## Ca2 Cu1 P3 Pt7 in I$\bar{4}$m2
r2SCAN results
volume-specific absorption cross-section σ$_{abs}$/V of a small sphere in H₂O (400–700 nm): 19 μm²/μm³
volume-specific absorption cross-section σ$_{abs}$/V of a small sphere in H₂O (700–1350 nm): 4.5 μm²/μm³